## tetragonal MgCd₂S₂Se (#119), ε_biax = +1.6% in the (001) plane
PBEsol results
volume: 25.2 Å³ per atom

## monoclinic VW₂N₃ (#8)
PBEsol results
volume: 9.5 Å³ per atom

## orthorhombic CsZn₂ (#74)
r2SCAN+SOC results
density of states within about 0.2 eV of the Fermi level: 0.485 states/eV per atom

## CdAg2ZrS4 (I-4)
HSE06 results
formation energy: -0.85 eV per atom

## tetragonal RbMgBi (#129)
r2SCAN results
lowest optical phonon at the zone centre (negative if imaginary): 53.04 cm⁻¹
mean lattice thermal conductivity at 300 K: 2.877 W/(m K)
lattice thermal conductivity across the c axis at 300 K: 3.774 W/(m K)
lattice thermal conductivity along the c axis at 300 K: 1.081 W/(m K)
mean lattice thermal conductivity at 300 K with a single isotope of each element: 2.947 W/(m K)

## L12 Ag₃In, +1% [111] uniaxial strain
PET-OMAD-S (machine-learned potential) results
energy relative to the unstrained cell: 0.459 meV/atom
uniaxial stress, positive in tension: 0.877 GPa

## cubic TiOs₂Sn (#225)
HISS results
computed band gap: 1.02 eV

## rhombohedral Pb₄Hg₃S₆Se (#160), pressure: 1 GPa
HSE06 results
computed smallest direct gap: 1.087 eV